DFT results

optB86b-vdW run on MgZnCdGe3As6 in P1, #1 finished: calculated band gap = 0.00 eV
DFT (PBEsol) run on MgHfAg4 in Cmmm, #65 finished: volume = 17.5 Å³/atom
MS-PBEl run on Pd5CdAs in P4/mmm, #123 finished: volume = 16.0 Å³/atom
hybrid DFT (HSE06) run on SrTa2S5O in Cm, #8 finished: calculated smallest direct gap = 2.139 eV
rVV10 run on YAuSTe in R-3m, on the lattice of LaAuSTe finished: density of states within about 0.2 eV of the Fermi level = 0.031 states/eV per atom
B3LYP run on NaLa2RbTe4 in P2/m, #10 finished: calculated band gap = 2.77 eV
DFT (PBEsol) run on Cu2GeSe2Te in Imm2, #44 finished: density of states within about 0.2 eV of the Fermi level = 0.089 states/eV per atom, shear modulus (Hill average) = 27.47 GPa, Young's modulus (Hill average) = 72.46 GPa, Poisson's ratio (Hill average) = 0.319, longitudinal speed of sound in a polycrystal = 4.176 km/s, transverse speed of sound in a polycrystal = 2.154 km/s
DFT (PBEsol) run on SrInO6I in P312, #149 finished: elastic Debye temperature = 370.6 K
HSE03 run on CaCu4In in F-43m, #216, uniaxial strain ε = +1.5% along [001] finished: density of states within about 0.2 eV of the Fermi level = 0.413 states/eV per atom, energy relative to the unstrained cell = 0.961 meV/atom, uniaxial stress, positive in tension = 1.249 GPa
LAK run on RbCdAs in P4/nmm, #129 finished: volume = 30.7 Å³/atom
r²SCAN+D3(BJ)-ATM run on Ti4S5Te3 in P3m1, #156 finished: density of states within about 0.4 eV of the Fermi level = 0.461 states/eV per atom
HISS run on Ba2EuCaMg2 in I4/mmm, #139 (remark: not the ground state) finished: volume = 44.6 Å³/atom